Computed values

Calculations on a film of cubic GaAs(110) on tetragonal AlGaAs₂(100) [zincblende (110)], lattice match 3 with hybrid DFT (HSE06) (remark: this method missed its lab check) yield a band offset VBM(GaAs) − VBM(AlGaAs₂) of 0.24 eV and a band offset CBM(GaAs) − CBM(AlGaAs₂) of -0.18 eV. As measured, the interface of GaAs with Ga0.5Al0.5As has a valence band offset of 210 meV (GaAs's edge is the higher, deduced from modulation-doped p-channel heterojunction). Calculations on a film of wurtz-stannite Cu₂CdSiS₄(110) on trigonal Pd₃P₂S₈(0001) with r2SCAN+rVV10 with HSE06 band edges yield a band offset VBM(Cu₂CdSiS₄) − VBM(Pd₃P₂S₈) of 1.41 eV and a band offset CBM(Cu₂CdSiS₄) − CBM(Pd₃P₂S₈) of 1.25 eV.